the lithium scandium zirconium sulfide Li3Sc3ZrS8 in R-3m was studied in r²SCAN, where its electron density of states mass equals 0.85 m_e, its effective density of conduction states at 300 K equals 2e+19 per cm³, its distance to the next conduction band equals 0.04 eV, its hole mass equals 0.80 m_e, its hole density of states mass equals 2.3 m_e and its effective density of valence states at 300 K equals 8.5e+19 per cm³.

RbSnSbTe3 in P2_1/m was studied in r2SCAN+rVV10, where its electron density of states mass equals 1.4 m_e, its effective density of conduction states at 300 K equals 4.3e+19 per cm³, its distance to the next conduction band equals 0.24 eV, its hole mass equals 0.66 m_e, its hole density of states mass equals 1.1 m_e and its effective density of valence states at 300 K equals 3.1e+19 per cm³.

PtC8H12S4 in P-1 was studied in r2SCAN+rVV10, where its electron density of states mass equals 2.9 m_e, its effective density of conduction states at 300 K equals 1.3e+20 per cm³, its distance to the next conduction band equals 2.28 eV, its hole mass equals 0.91 m_e, its hole density of states mass equals 1.1 m_e and its effective density of valence states at 300 K equals 2.9e+19 per cm³.

Within r2SCAN+U, K3MoF7 in Cm is found to have an electron density of states mass of 16 m_e, an effective density of conduction states at 300 K of 1.7e+21 per cm³, a distance to the next conduction band of its spin of 1.12 eV, a distance to the conduction bottom of the other spin of 0.83 eV, a hole density of states mass of 26 m_e and an effective density of valence states at 300 K of 3.4e+21 per cm³.

Within r2SCAN+U, Ni2PdO4 in Cmmm is found to have an electron density of states mass of 0.87 m_e, an effective density of conduction states at 300 K of 2e+19 per cm³, a distance to the next conduction band of its spin of 1.01 eV, a hole mass of 1.2 m_e, a hole density of states mass of 1.3 m_e and an effective density of valence states at 300 K of 3.6e+19 per cm³.

C8H8O4W in Aea2 was studied in r2SCAN+rVV10, where its electron density of states mass equals 3.9 m_e, its effective density of conduction states at 300 K equals 1.9e+20 per cm³, its distance to the next conduction band equals 0.00 eV, its hole mass equals 8.4 m_e, its hole density of states mass equals 9.0 m_e and its effective density of valence states at 300 K equals 6.8e+20 per cm³.

KGaF4 in Pnma was studied in r²SCAN, where its electron density of states mass equals 0.59 m_e, its effective density of conduction states at 300 K equals 1.1e+19 per cm³, its distance to the next conduction band equals 0.52 eV, its hole mass equals 8.6 m_e, its hole density of states mass equals 15 m_e and its effective density of valence states at 300 K equals 1.4e+21 per cm³.

C8H7NO6 in P2_1/m was studied in r2SCAN+rVV10, where its electron density of states mass equals 2.8 m_e, its effective density of conduction states at 300 K equals 1.2e+20 per cm³, its distance to the next conduction band equals 0.09 eV, its hole mass equals 43 m_e, its hole density of states mass equals 25 m_e and its effective density of valence states at 300 K equals 3.1e+21 per cm³.

Within r²SCAN, Ba4TiIrO8 in Cmmm is found to have an electron density of states mass of 14 m_e, an effective density of conduction states at 300 K of 1.3e+21 per cm³, a distance to the next conduction band of its spin of 1.36 eV, a hole mass of 2.7 m_e, a hole density of states mass of 5.5 m_e and an effective density of valence states at 300 K of 3.2e+20 per cm³.

Within r2SCAN+U, double perovskite Nd2CoMnO6 is found to have an electron density of states mass of 2.2 m_e, an effective density of conduction states at 300 K of 8.1e+19 per cm³, a distance to the next conduction band of its spin of 0.00 eV, a distance to the conduction bottom of the other spin of 0.90 eV, a hole mass of 1.9 m_e and a hole density of states mass of 2.6 m_e.

Within r²SCAN, the rubidium sodium dysprosium fluoride Rb2NaDyF6 in Fm-3m is found to have an electron density of states mass of 0.51 m_e, an effective density of conduction states at 300 K of 9.1e+18 per cm³, a distance to the next conduction band of 1.76 eV, a hole mass of 6.5 m_e, a hole density of states mass of 21 m_e and an effective density of valence states at 300 K of 2.4e+21 per cm³.

β-Pb3(PO4)2 was studied in r2SCAN+rVV10, where its electron density of states mass equals 2.0 m_e, its effective density of conduction states at 300 K equals 7e+19 per cm³, its distance to the next conduction band equals 0.89 eV, its hole mass equals 1.8 m_e, its hole density of states mass equals 7.4 m_e and its effective density of valence states at 300 K equals 5.1e+20 per cm³.